Simulation summary

crystal	symmetry	theory	remark	result
CaHBr(001) (P4/nmm)/K2Pt(111) (Fm-3m) junction	-	r2SCAN+rVV10 with HSE06 band edges	-	valence-band offset (CaHBr minus K2Pt) -4.11 eV; conduction-band offset (CaHBr minus K2Pt) -0.785 eV
AgScSe2(10-10) (P-3m1)/Ge(100) (Fd-3m) junction	-	r2SCAN+rVV10 with HSE06 band edges	-	valence-band offset (AgScSe2 minus Ge) -0.695 eV; conduction-band offset (AgScSe2 minus Ge) -0.0154 eV
Au(111) (Fm-3m) contact on BiCuS2(100) (Pnma), fit 2	-	r2SCAN+rVV10 with HSE06 band edges	this method failed a lab check: a barrier's change between two metals on one substrate	Schottky barrier height for electrons 0.552 eV; Schottky barrier height for holes 0.650 eV
2D heterostructure ZrS3/phosphorene	-	r2SCAN+rVV10 with HSE06 band edges	this method failed a lab check: barrier for holes	valence-band offset (phosphorene minus ZrS3) 1.25 eV
BiI3 on MoS2	-	r2SCAN+rVV10 with HSE06 band edges	this method failed a lab check: barrier for holes	valence-band offset (MoS2 minus BiI3) 0.584 eV
Pd7Se2(001) (P21/c) on a NdCd(110) (Pm-3m) substrate, fit 4	-	r2SCAN+rVV10	-	ideal work of separation 3.34 J m-2; shortest interatomic distance across the interface 2.71 Å; ΔΦ (Pd7Se2 relative to NdCd) 1.32 eV
ScBO3(10-11) (R-3c) on an InGaZnO4(11-20) (R3m) substrate	-	r2SCAN+rVV10	-	ideal work of separation 1.09 J m-2; shortest interatomic distance across the interface 1.98 Å; interface dipole 0.478 eV
Al(111) (Fm-3m) on a Li2ZrF6(10-11) (P-31m) substrate, fit 4	-	r2SCAN+rVV10	-	shortest interatomic distance across the interface 1.99 Å; interface dipole 0.740 eV
P21/c Mg3P2O8(011) on P63mc GaN(11-20)	-	r2SCAN+rVV10	-	ideal work of separation 0.787 J m-2; shortest interatomic distance across the interface 1.93 Å; interface dipole -0.0119 eV
Co2B(101) (I4/mcm) on a Re(0001) (P63/mmc) substrate	-	r2SCAN+rVV10	-	ideal work of separation 5.25 J m-2; shortest interatomic distance across the interface 2.21 Å; ΔΦ (Co2B relative to Re) -0.474 eV
Pd5B2(100) (C2/c) on a SiC(110) (F-43m) substrate	-	r2SCAN+rVV10	-	shortest interatomic distance across the interface 1.52 Å; interface dipole -0.231 eV
Mg2SiO4(101) (Pnma)/SrN6(001) (Fddd) junction	-	r2SCAN+rVV10 with HSE06 band edges	-	valence-band offset (Mg2SiO4 minus SrN6) -0.134 eV; conduction-band offset (Mg2SiO4 minus SrN6) 1.73 eV
Nb3Te(111) (Pm-3n) on a Cu2CdSiS4(010) (Pmn21) substrate	-	r2SCAN+rVV10	-	shortest interatomic distance across the interface 2.38 Å; interface dipole -1.08 eV
CuAlO2(10-10) (P63/mmc) on an InP(100) (F-43m) substrate	-	r2SCAN+rVV10	-	shortest interatomic distance across the interface 1.67 Å
ZrO2(11-1) (P21/c)/Ag3PS4(100) (Pmn21) junction	-	r2SCAN+rVV10 with HSE06 band edges	-	valence-band offset (ZrO2 minus Ag3PS4) -1.26 eV; conduction-band offset (ZrO2 minus Ag3PS4) 1.64 eV
Ba2Ga3Ge	Fmmm	DFT (r2SCAN)	-	exothermicity of the reaction with Mg(s) 0.24 eV per Mg atom; first-step mass gain due to Mg uptake 4.4 %
F-43m CuI(110) on Pm-3m LaAlO3(110)	-	r2SCAN+rVV10	-	ideal work of separation 0.454 J m-2; shortest interatomic distance across the interface 1.88 Å; interface dipole 0.217 eV
NdPdBi(110) (F-43m) on a Si(100) (Fd-3m) substrate, fit 3	-	r2SCAN+rVV10	-	shortest interatomic distance across the interface 2.30 Å; interface dipole -1.13 eV
ScSi(010) (Cmcm) on an AlAs(110) (F-43m) substrate	-	r2SCAN+rVV10	-	shortest interatomic distance across the interface 2.55 Å; interface dipole -1.89 eV
Pd(100) (Fm-3m) on a Sc2O3(110) (Ia-3) substrate	-	r2SCAN+rVV10	-	shortest interatomic distance across the interface 2.08 Å; interface dipole 1.46 eV
SrGd2O4(100) (Pnma) on a MgTe2O5(010) (Pbcn) substrate	-	r2SCAN+rVV10	-	ideal work of separation 1.04 J m-2; shortest interatomic distance across the interface 1.95 Å; interface dipole -2.09 eV
Tl on ZnS(110)	-	DFT (r2SCAN)	-	interface energy per unit area 0.405 J m-2
In0.5Ga0.5As0.3125P0.6875/In0.25Al0.4375Ga0.3125As on In0.25Al0.75As(001)	-	HSE06 + SOC	-	conduction-band offset (In0.25Al0.4375Ga0.3125As minus In0.5Ga0.5As0.3125P0.6875) 0.141 eV; valence-band offset (In0.5Ga0.5As0.3125P0.6875 minus In0.25Al0.4375Ga0.3125As) -0.00714 eV; calculated band gap E_g of In0.5Ga0.5As0.3125P0.6875 1.41 eV; calculated band gap E_g of In0.25Al0.4375Ga0.3125As 1.54 eV
SrTiO3(110) (Pm-3m)/CdP2(100) (Pna21) junction	-	r2SCAN+rVV10 with HSE06 band edges	-	valence-band offset (SrTiO3 minus CdP2) -2.58 eV; conduction-band offset (SrTiO3 minus CdP2) -1.36 eV